DFT results

compound  case  theory  remark  quadrupole coupling C_Q of ¹⁷O [MHz]
amorphous mixed oxide of indium, gallium and zinc in the atomic proportions 2:1:3  O atom (bonded to 2 In and 1 Zn; 3.27 Å from the defect) at an O vacancy holding one H (charge +1; as H on metal; the missing O was bonded to 4 In; nearest metals In at 2.1 Å, In at 2.2 Å, In at 2.4 Å, In at 2.7 Å and Zn at 3.0 Å)  LAK on r²SCAN geometries  such values missed their lab check; a learned potential made the glass  4.30
amorphous GaZnO_x (Ga/Zn = 1/1)  O atom (bonded to 2 Ga and 2 Zn; 2.84 Å from the defect) at an O vacancy holding two H (charge 0; as two H on metals; the missing O was bonded to 1 Ga and 2 Zn; nearest metals Ga at 1.8 Å, Zn at 2.0 Å, Zn at 2.1 Å, Zn at 2.8 Å and Zn at 3.7 Å)  HSE06 on r²SCAN geometries  such values missed their lab check; a learned potential made the glass  3.10
amorphous mixed oxide of indium, gallium and zinc in the atomic proportions 2:3:1  O atom (bonded to 2 In and 1 Ga; 3.32 Å from the defect) at an O vacancy holding two H (charge +2; as one H on metal and a hydroxyl; the missing O was bonded to 1 In and 2 Ga; nearest metals Ga at 1.9 Å, In at 2.1 Å, Ga at 2.5 Å, In at 3.1 Å and Ga at 3.5 Å)  HSE06 on r²SCAN geometries  such values missed their lab check; a learned potential made the glass  5.61
amorphous InGaO_x (In/Ga = 1/2)  O atom (bonded to 1 In and 2 Ga; 2.66 Å from the defect) at an O vacancy holding one H (charge +1; as H on metal; the missing O was bonded to 3 Ga; nearest metals Ga at 1.6 Å, Ga at 2.8 Å, Ga at 2.9 Å, In at 3.1 Å and Ga at 3.5 Å)  LAK on r²SCAN geometries  such values missed their lab check; a learned potential made the glass  4.75